Simulation summary

DFT (r2SCAN) gives monoclinic TlCr$_{3}$V$_{2}$S$_{8}$ [Cm] a ⟨V$_{Bader}$⟩(Tl) of 28.3 Å^3, a ⟨V$_{Bader}$⟩(Cr) of 9.6 Å^3, a ⟨V$_{Bader}$⟩(V) of 9.4 Å^3 and a ⟨V$_{Bader}$⟩(S) of 22.9 Å^3.
r2SCAN+U predicts that monoclinic Ba$_{2}$Sr$_{6}$Cu$_{3}$Co$_{5}$O$_{24}$ [P2] has an oxygen 2p occupation number per atom of 5.0 and a normalized first moment of the occupied O 2p projected density of states about E$_{F}$ of -2.31 eV.
DFT (r2SCAN) predicts that rhombohedral Ca$_{2}$BN$_{2}$Br [R$\bar{3}$m] has a ΔE$_{f}$ of -1.64 eV per atom.
DFT (r2SCAN) gives triclinic CsHgPd$_{2}$F$_{8}$ [P$\bar{1}$] a Weiss constant θ of 258 K.
DFT (r2SCAN) gives Mg7Sb [Fm-3m] an antimony 5s occupation number per atom of 1.9, a normalized first moment of the occupied Sb 5s projected density of states about E$_{F}$ of -9.58 eV, an antimony 5p occupation number per atom of 4.7 and a normalized first moment of the occupied Sb 5p projected density of states about E$_{F}$ of -3.19 eV.
r2SCAN+U+rVV10 predicts that MnGa2Cl4 [Pbam] has a distance between the nearest manganese and chlorine atoms of 2.50 Å and a distance between the nearest gallium and chlorine atoms of 2.76 Å.
DFT (r2SCAN) gives orthorhombic PdPt$_{5}$Ga$_{2}$ [Pbam] a color coordinate L* of 84, an a* of -2, a CIE b* of 1 and a C*$_{ab}$ of 2.
DFT (r2SCAN) gives orthorhombic MgGaSi [Pnma] a gallium 4s density of states at the Fermi energy per eV per gallium atom of 0.14, a gallium 4p density of states at the Fermi energy per eV per gallium atom of 0.21 and a silicon 3p density of states at the Fermi energy per eV per silicon atom of 0.21.
DFT (r2SCAN) gives orthorhombic MgNi$_{2}$P [Cmcm] a nickel 3d occupation number per atom of 8.9, a normalized first moment of the occupied Ni 3d projected density of states about E$_{F}$ of -2.29 eV, a phosphorus 3p occupation number per atom of 4.1 and a normalized first moment of the occupied P 3p projected density of states about E$_{F}$ of -5.47 eV.
DFT (r2SCAN) gives tetragonal Sc$_{3}$Ir$_{2}$Au [P4/mmm] an imaginary part of the interband dielectric function at 3 eV of 7.7 and an imaginary part of the interband dielectric function at 5 eV of 14.
r2SCAN+rVV10 predicts that monoclinic KSbPo$_{2}$ [C2/c] has a polonium 6p occupation number per atom of 4.5 and a normalized first moment of the occupied Po 6p projected density of states about the VBM of -1.55 eV.
DFT (r2SCAN) predicts that tetragonal Pd$_{2}$Ag$_{3}$ [P4/mmm] has a D$_{calc}$ of 10.9 g cm⁻³.
DFT (r2SCAN) gives orthorhombic Ag$_{14}$SnGe [Amm2] a worst-axis resistivity scaling figure of merit ρ$_{0}$ × λ of 15.2 ×10⁻¹⁶ Ω m².
DFT (r2SCAN) gives orthorhombic Mg$_{2}$AlO$_{2}$(BO$_{3}$) [Pbam] a modulus of the boron nuclear quadrupole coupling e²Qq/h of 2.68 MHz and a highest B NQR frequency of 1.34 MHz.
DFT (r2SCAN) gives CsCOF3 [P21/c] an electric field gradient V$_{zz}$ at Cs of -4.61 ×10²¹ V/m², an electric field gradient asymmetry η at the cesium nucleus of 0.22, a modulus of the cesium nuclear quadrupole coupling e²Qq/h of 0.382 MHz, a highest Cs NQR frequency of 0.081 MHz, an electric field gradient V$_{zz}$ at C of -2.91 ×10²¹ V/m² and an electric field gradient asymmetry η at the carbon nucleus of 0.06.
DFT (r2SCAN) predicts that monoclinic Ca$_{6}$Pd$_{2}$N [P2$_{1}$/c] has an atomic volume of 26.4 Å³ per atom.
r2SCAN+U predicts that triclinic PbCoHBP$_{2}$O$_{9}$ [P$\bar{1}$] has a size of the spin moment per cobalt atom with spin-orbit interaction included of 2.63 μ_B.
r2SCAN with spin–orbit coupling gives Tl2HgUS4 [P2/m] a valence-band spin-splitting energy of 0.00 meV, a k-linear spin-splitting coefficient of the valence band of 0.00 eV Å, a conduction-electron spin splitting of 0.00 meV and a linear spin-splitting coefficient of the conduction band of 0.00 eV Å.
r2SCAN+rVV10 predicts that orthorhombic Ba$_{2}$AgUS$_{5}$ [Cmc2$_{1}$] has a net spin moment of 0.00 μ_B/atom.
r2SCAN+rVV10 gives monoclinic TlCuHgS$_{2}$ [P2/c] a ΔE$_{f}$ of -0.24 eV per atom.
DFT (r2SCAN) gives ZrTaMoIr [F-43m] an iridium 5d occupation number per atom of 7.8 and a normalized first moment of the occupied Ir 5d projected density of states about E$_{F}$ of -4.00 eV.
DFT (r2SCAN) gives eta-Ti$_{4}$Ni$_{2}$N a modulus of rigidity of 96.3 GPa, an elastic modulus (E) of 248 GPa, a Poisson's coefficient ν of 0.29, a D$_{calc}$ of 6.02 g cm⁻³, a bulk modulus of 195 GPa and a universal anisotropy of 0.03.
DFT (r2SCAN) predicts that Rb2S2O3·H2O [C2/m] has a ΔE$_{f}$ of -1.47 eV per atom.
DFT (r2SCAN) gives tetragonal K$_{2}$TeF$_{6}$ [P4$_{2}$/mnm] a calculated direct band gap with SOC of 4.39 eV.